- C12H16B2Mg (P21/c): r²SCAN+rVV10 shifted to the HSE06 gap onset of direct absorption at 1 per μm 4.25 eV, calculated onset above band gap 0.14 eV, onset of direct absorption at 10 per μm 4.34 eV, direct absorption at 589 nm 0.00 per μm, efficiency of an ideal solar cell 0.5 μm thick by direct absorption 0.0 %